Q: What does r2SCAN+rVV10 give for CsAu2Zn2 (I4/mmm)?
A: The crystallographic density D_x is 9.16 g/cm3, the E_hull (compound itself excluded from the hull) is 122 meV atom⁻¹, the atomisation energy per atom is 2.50 eV per atom and the density of states at the Fermi level is 0.28 per eV per atom.